formula, space group, system, theory, result
MgSrBaP2, "Cmc21, no. 36", (130) face, r²SCAN+rVV10, specific surface energy 0.73 J m-2
Al6Fe5Mn, "Cmmm, no. 65", -, "r²SCAN+DMFT at 600 K with a fixed double counting, paramagnetic, with an assumed rate for phonons", electrical resistivity at 600 K from dynamical mean-field theory 103 μΩ cm; S(600 K) from paramagnetic DMFT -3 μV K⁻¹
Ga3Fe5, "Cmmm, no. 65", -, DFT-r2SCAN, enthalpy of formation -0.09 eV atom⁻¹
PbS2, P63mc, -, HSE06+D3, volume per atom 22.9 Å³ per atom
sulvanite-type NbCu3S4, -, -, TASK, computed direct–fundamental bandgap difference (TASK) 0.34 eV
MgTeO3, R-3, -, DFT-HSE06, computed band gap 4.70 eV
HfBa2S4, "I4/mmm, no. 139", -, DFT-r2SCAN, net magnetic moment μ 0.00 μB per atom
Fe8VZr3, "R3m, no. 160", (01-15) face, DFT-r2SCAN, specific surface energy 2.46 J m-2
chalcopyrite ZnGeP2, -, (110) face, DFT-r2SCAN, IP 5.55 eV
CuAl2-type NiTa2, "I4/mcm, no. 140", -, "r²SCAN, from the Fermi surface", ⟨ħω_p⟩ 3.92 eV
GaAgCa, "Pnma, no. 62", -, "phonons alone in r²SCAN, at 300 K", "electronic mean free path ℓ at T = 300 K from r²SCAN, with any spin–orbit coupling correction included 7.3 nm; phonon-limited electrical resistivity at 300 K 27.82 μΩ cm"
Co4Fe5, "I4/mmm, no. 139", (112) face, DFT-r2SCAN, specific surface energy 2.81 J m-2
Sn4AgSe5, "I4/m, no. 87", (001) face, r²SCAN+rVV10, specific surface energy 0.35 J m-2
V3SrO8, "C2/m, no. 12", -, r²SCAN+U, enthalpy of formation -2.63 eV atom⁻¹
In3Mg2Y, "Pmmm, no. 47", spin-orbit: if heavy, r²SCAN with the coupling to phonons, "γ (r2SCAN, with SOC correction if any) 10.69 mJ/(mol K²)"
ZnCdGe2P4, "I-4, no. 82", "gap: G0W0, wavelength: 589, thickness: 500", r²SCAN+rVV10 with independent particles and G0W0's gap, polarization-dependent absorption edge shift 0.07 eV; absorption coefficient at 589 nm 1.74 per μm; theoretical maximum solar cell efficiency for a film 500 nm thick 20.2 %; electronic contribution to the relative permittivity at the independent-particle level 10.02
NbScN2, "P63/mmc, no. 194", -, Boltzmann equation in r²SCAN, r2SCAN BTE coherent share of κ_lat at 300 K 0.13 %; mean phonon Γ/ω at 300 K (r2SCAN BTE) 0.36 %
IrHf3N, "Cmcm, no. 63", -, DFT-r2SCAN, enthalpy of formation -1.33 eV atom⁻¹
WIrO6, "P21/c, no. 14", -, "r²SCAN, from the optical spectrum", plasma frequency of the conduction electrons 2.35 eV
AlNb4C2, "Cmcm, no. 63", -, DFT-r2SCAN, elastic shear modulus 114 GPa; elastic modulus 291 GPa
ZnCd2Se2S, "Cmc21, no. 36", (010) face, r²SCAN+rVV10, specific surface energy 0.49 J m-2
MoNbB, "Cmcm, no. 63", (150) face, DFT-r2SCAN, work function Φ 4.52 eV
LaPd5, P6/mmm, (11-22) surface, DFT-PBEsol, work function Φ 4.31 eV
glaserite-type Ru2NaRb3O8, -, -, DFT-r2SCAN, bulk modulus 30 GPa